Simulation summary

- hexagonal zirconium monotelluride in P6̄m2: GGA-PBEsol C33 205.3 GPa, C44 114.4 GPa, ν_VRH 0.252, aggregate compressional wave velocity V_P 4.928 km s⁻¹, aggregate shear-wave velocity V_S 2.840 km s⁻¹, Debye temperature from elastic wave velocities 328.6 K
- tetragonal Zr₃MoC₄ (zirconium molybdenum carbide) in I4/mmm: GGA-PBEsol C33 566.0 GPa, C44 159.1 GPa, ν_VRH 0.214, aggregate compressional wave velocity V_P 8.390 km s⁻¹, aggregate shear-wave velocity V_S 5.059 km s⁻¹, Debye temperature from elastic wave velocities 728.4 K
- Ca2NiN2 in I4/mmm, +3.6% shear strain between [001] and [110]: AM05 largest on-site spin moment 0.935 μB
- La2NiLiSi4 in Amm2: r2SCAN meta-GGA density 5.046 g/cm³, nearest-neighbor distance averaged over all atoms 2.567 Å, a-axis lattice constant 4.090 Å, lattice parameter b 4.242 Å, lattice parameter c 17.29 Å, average distance from the Si site to the atoms in its nearest-neighbour shell 2.430 Å
- hexagonal KLaO₂ (potassium lanthanum oxide) in P6₃/mmc: r2SCAN meta-GGA formation energy from the elements -2.91 eV per atom
- CoPt2Ni3Si6 in P4mm: M06-SX N(E) within ~0.4 eV of E_F 0.107 states/eV per atom
- trigonal WVSTe₃ in P3m1: TASK net spin moment 0.17 μB/atom
- Rh5PtAl6 in Cmmm: GGA-PBEsol Debye temperature from elastic wave velocities 455.3 K
- rhombohedral CoIn₂SiO₆ in R3, at the lattice parameters of CoIn₂GeO₆: HSE06 hybrid DFT calculated E_gap 2.95 eV
- trigonal Ga₃Al₅N₇Sb in P3m1: r2SCAN meta-GGA cell volume per atom 12.9 Å³/atom
- tetragonal intermetallic NbMnPd₆ in P4/mmm: HSE06 hybrid DFT formation energy from the elements -0.61 eV per atom
- monoclinic PbGe₃O₈ in C2/m: DFT-LDA hole conductivity effective mass (directional harmonic mean) 1.498 m0
- Ti4Al3 in P6/mmm, +2% uniaxial strain along [11-20]: HSE06 hybrid DFT N(E) within ~0.2 eV of E_F 0.403 states/eV per atom, elastic strain energy 4.983 meV per atom, σ_uniaxial (tensile > 0) 4.836 GPa
- rhombohedral intermetallic CuSnBi in R3̄m: r2SCAN meta-GGA cell volume per atom 24.5 Å³/atom
- orthorhombic CsMg₂Cd₂As₃ (cesium magnesium cadmium arsenide) in Pmmm: PET-MAD-S 1.6+D3(BJ) (machine-learned potential) arithmetic mean of the Voigt and Reuss shear moduli 21.87 GPa, Hill Young's modulus E_H 53.56 GPa, energy per atom referenced to the P4̄m2 structure -1.34 meV per atom, ν_VRH 0.225, aggregate compressional wave velocity V_P 3.532 km s⁻¹, aggregate shear-wave velocity V_S 2.105 km s⁻¹
- monoclinic Tl₄CdHgS₄ (thallium cadmium mercury sulfide) in P2/m: r2SCAN meta-GGA bulk modulus K 16 GPa
- trigonal TiMoSe₂Te₂ in P3m1, +2.4% (0001) biaxial strain, out-of-plane dimension fixed: r2SCAN meta-GGA (remark: doubtful: the average over energy may be far from the value at the Fermi level itself, and can even change the other way) N(E) within ~0.2 eV of E_F 0.305 states/eV per atom
- trigonal WZrSTe₃ in P3m1: r²SCAN+rVV10 formation energy from the elements -0.53 eV per atom
- ThCr2Si2-type ScCo₂Si₂: PET-OMat-S (machine-learned potential) cell volume per atom 13.7 Å³/atom
- rhombohedral intermetallic Mg₄Pt₂Ag in R3̄m, -2.4% equibiaxial strain in (0001): rev-vdW-DF2 N(E) within ~0.2 eV of E_F 0.358 states/eV per atom
- tetragonal V₄Fe₂NiPtSn₄ in I4̄: r2SCAN meta-GGA bulk modulus K 160 GPa
- monoclinic TiPtGe (titanium platinum germanide) in P2₁/m: GGA-PBEsol cell volume per atom 15.2 Å³/atom
- monoclinic FeSbSe in P2₁/c, -2.4% equibiaxial strain in (001): PET-OMat-S (machine-learned potential) cell volume per atom 17.5 Å³/atom
- orthorhombic BeSiN2 in Pna21: HSE06 hybrid DFT calculated lowest direct bandgap 6.687 eV, hole conductivity effective mass (directional harmonic mean) 0.786 m0